Zn<sub>2</sub>AlPS<sub>2</sub> (R3m) by DFT-PBE -> magnetic moment 0.00 μB/atom
Pb<sub>2</sub>SiSe<sub>4</sub> (Pnma) by r2SCAN+rVV10 -> magnetic moment 0.00 μB/atom
Sr2P2Se6 (P21/c) by r2SCAN+rVV10 -> magnetic moment 0.00 μB/atom
ZnCl<sub>2</sub> (I4/mcm) by rev-vdW-DF2 -> magnetic moment 0.00 μB/atom
Sc<sub>5</sub>Rh<sub>2</sub>In<sub>4</sub> (Pbam) by DFT-r2SCAN -> magnetic moment 0.00 μB/atom
Li<sub>2</sub>BaMg<sub>2</sub>Si<sub>2</sub> (R-3m) by DFT-r2SCAN -> magnetic moment 0.00 μB/atom
ZnNi<sub>4</sub>O<sub>5</sub> (I4/m) by DFT-r2SCAN -> magnetic moment 0.00 μB/atom
Rb<sub>2</sub>MgGeBr<sub>6</sub> (Pc) by r2SCAN+rVV10 -> magnetic moment 0.00 μB/atom
Ca<sub>5</sub>ZnTi<sub>6</sub>O<sub>18</sub> (P3) by DFT-r2SCAN -> magnetic moment 0.00 μB/atom
W(NH<sub>3</sub>)O<sub>3</sub> (Cm) by DFT-r2SCAN -> magnetic moment 0.00 μB/atom
KScO<sub>2</sub> (R-3m) by DFT-HSE06 -> magnetic moment 0.00 μB/atom
CaCuZnSi<sub>2</sub> (I-4m2) by r2SCAN+rVV10 -> magnetic moment 0.00 μB/atom